1. W (No. 229), adsorbed H* on the (110) facet, surface: vicinal (5 4 -1) (no reconstruction), step-edge direction: [1-11], terrace width: 11.6 Å, coverage: 1 H per 8.2 Å of step, adsorption site: step, coordination: 2 step-edge W: GGA-PBEsol (remark: not checked against measurements) energy relative to its best terrace site -0.18 eV